Calculated properties

Crystal	Space group	Theory	ρ_calc [g/cm3]	Energy relative to competing phases [meV per atom]	Atomisation energy per atom [eV/atom]	D(EF) [per eV per atom]
Ac3HfAs5	P63/mcm	r²SCAN	8.67	34	4.91	0.22
MnInSn	P4/nmm	GGA-PBE	7.32	97	3.04	0.48